According to DFT (PBEsol), NbMnGa [No. 107] (remark: doubtful) has a magnetic moment per atom of 0.07 Bohr magnetons per atom.
At the hybrid DFT (HSE06) level, AgAu3Br3I [No. 8] shows an electron effective mass of 0.69 m₀.